## two-dimensional GeSe monolayer with the SnS-type lattice, at +2% strain along the zigzag axis with the other axis held, uniform polarization reversal at fixed lattice, at the transition state
r2SCAN+rVV10 results
remark: not checked against measurements
shortest Ge–Se interatomic distance for Ge with 5 neighbours: 2.47 angstrom
largest Ge-Se separation within the 5-atom coordination shell of Ge: 3.43 angstrom